Calculated properties

With r²SCAN with a full core hole, we obtain for the mean spectrum of 8 random O atoms in a-InGaZnO (In:Ga:Zn = 1:1:4) (pristine structure from quench run 4, 1 eV line broadening, absolute energy scale set by the measured peak of ZnO) (remark: not checked against measurements; a learned potential made the glass) a peak cross-section of the O K-edge absorption (1st of 2 peaks) of 0.92 Mb and a peak cross-section of the O K-edge absorption (2nd of 2 peaks) of 0.91 Mb.

Calculations on an O atom (neighbours Ga at 1.85 Å (which has 4 O), Ga at 1.88 Å (4 O), Ga at 1.93 Å (4 O)) in amorphous InGaZnO4 of low density (5.53 g/cm³) (defect-free, quenched sample 3, 1 eV broadening, energy scale calibrated to ZnO's measured peak) with LAK with a full core hole on r²SCAN geometries (remark: not checked against measurements; a learned potential made the glass) yield a peak cross-section of the O K-edge absorption (1st of 2 peaks) of 0.86 Mb and a peak cross-section of the O K-edge absorption (2nd of 2 peaks) of 1.07 Mb.